First-principles data

[r2SCAN] SrGa2SnO6 (R-3, no. 148): effective mass of electrons = 0.37 m_0
[r2SCAN] Zr2Ni3AuAl2 (P3m1): average QTAIM charge of Zr = 1.68 e, average QTAIM charge of Ni = -1.50 e, average QTAIM charge of Au = -2.01 e, average QTAIM charge of Al = 1.58 e
[r2SCAN] MgMn10N8 (C2/m, no. 12): average volume of magnesium atoms by Bader partitioning = 5.0 Å3, average volume of manganese atoms by Bader partitioning = 10.3 Å3, average volume of nitrogen atoms by Bader partitioning = 11.0 Å3
[r2SCAN] MgCoAl4 (Pmma, no. 51) (remark: metallic, and in good metals electrons carry most of the heat): carrier thermal conductivity LσT at 300 K calculated with PBEsol = 48 W/m·K, bulk/shear modulus ratio = 1.58, longitudinal wave velocity = 7.24 km s⁻¹, transverse acoustic velocity = 4.24 km s⁻¹, Debye sound velocity v_D = 4.70 km s⁻¹, Debye characteristic temperature = 555 K, amorphous limit of the lattice thermal conductivity = 1.4 W/m·K
[r2SCAN] Y4RuAu3 (P4/mmm, no. 123): DOS at E_F = 0.59 per eV per atom
[r2SCAN+U] Ac2NiOsO8 (P-1, no. 2): effective mass of electrons = 1.60 m_0
[r2SCAN] Li8NpSe6 (R-3, no. 148): density of states effective mass for electrons = 9.4 m_0, electron effective density of states (Nc) at 300 K = 7.2e+20 cm^-3, E(next same-spin CB) − E(lowest CB) = 0.00 eV, hole effective mass m_h* = 5.9 m_0, valence band DOS mass = 5.7 m_0, effective valence band density of states (300 K) = 3.4e+20 cm^-3
[r2SCAN] EuPdSi (P213): V/N = 22 Å³/atom